First-principles data

With RPBE, we obtain for Sr2Pt5Cu5 (Cmmm) (slab: large) (remark: +0.41 eV on another face) an O adsorption energy minus CO adsorption energy (RPBE) of 1.447 eV.

Calculations on Li3DyPd8Sn4 (P4/mmm) with RPBE (remark: +0.63 eV on another face) yield an O adsorption energy minus CO adsorption energy (RPBE) of -0.048 eV.

With RPBE, we obtain for AlGeSb (P-3m1) (remark: −0.11 eV on another face) an O adsorption energy minus CO adsorption energy (RPBE) of -1.05 eV.